Calculated properties

At the harmonic transition-state theory on rev-vdW-DF2 level, the reaction Ni(CH2CHCH2)2* + H* → Ni(CH2CHCH2)* + CH3CHCH2* on Al-terminated NiAl(100) (remark: this method missed its lab check on barriers; only an estimate, as no saddle converged) shows a log10 k_fwd (s⁻¹ per site, unit coverages) at 200 °C of 2.7, a log10 k_fwd (s⁻¹ per site, unit coverages) at 300 °C of 4.7, a log10 k_fwd (s⁻¹ per site, unit coverages) at 400 °C of 6.2 and a log10 of the reverse rate coefficient in s⁻¹ per surface site at 300 °C, for unit coverages of the reacting species of -1.9.